Simulation summary

At the PBEsol ΔSCF on r2SCAN+rVV10 geometries level, a surface O atom (bonded to 2 Hf, and to C of the adsorbate; level with the adsorbate-free surface's top heavy atom) beside intact adsorbed Mo(CO)6 on bare, unpassivated (-111) surface of the monoclinic polymorph of HfO2 (surface coverage 0.76 nm⁻²) (remark: its lab check passed, but had no case like this) shows a BE(O 1s) relative to E_vac of the surface prior to adsorption (single-line experimental calibration) of 536.74 eV and a binding energy offset of the oxygen 1s photoemission peak from the substrate's own peak of 1.09 eV. According to HSE06 ΔSCF on r2SCAN+rVV10 geometries, an O atom (in C3H6O2; bonded to H and C) of reacted EtCOOH (turned into C4H9O2 (with CH3 from the slab, on Si)) on silylated SiO2 (α-cristobalite, (101) face) with 2.4 –OSi(CH₃)₃ and 2.4 residual OH per nm² (surface coverage 0.61 nm⁻²) (remark: its lab check passed, but had no case like this; one of several forms of this termination; other products may be lower) has a BE(O 1s) relative to E_vac of the surface prior to adsorption (single-line experimental calibration) of 537.62 eV and a binding energy offset of the oxygen 1s photoemission peak from the substrate's own peak of 0.39 eV. According to PBEsol ΔSCF on r2SCAN+rVV10 geometries, an O atom (bonded to Mo; accepting an H bond from O) of intact adsorbed MoOCl4 on hydroxylated α-Al2O3(0001) surface with 15.3 bridging OH groups per nm² (surface coverage 0.73 nm⁻²) (remark: its lab check passed, but had no case like this; a bond of the surface opens; less sure, as electrons probably drifted into a level that the hole pulls down) has a BE(O 1s) relative to E_vac of the surface prior to adsorption (single-line experimental calibration) of 535.71 eV and a binding energy offset of the oxygen 1s photoemission peak from the substrate's own peak of 1.37 eV.